Simulation summary

a-SiO2 with 4.1 surface OH sites per nm², band of the symmetric C-H stretch of CH3 bonded to C (one mode per cell) at the reacting site after the step O-H* + Si(nPr)Cl3 → O-Si(nPr)Cl2* + HCl, cell covering 1.5 square nanometres by DFT-PBEsol (remark: not checked against measurements; one small patch, and a learned potential made the glass; the product may have lower forms) => I_IR per cell (E ⊥ surface) 3.7 km/mol
otherwise H-terminated Si(110), band of the bend of H bonded to two Si (one mode per cell) at the reacting site after the step SiH2Cl* → SiH* + HCl(g) (at two bonded surface atoms (Si-SiH2Cl and Si-H)), cell covering 1.3 square nanometres by DFT-PBEsol (remark: not checked against measurements; the product may have lower forms) => I_IR per cell (E ⊥ surface) 1.7 km/mol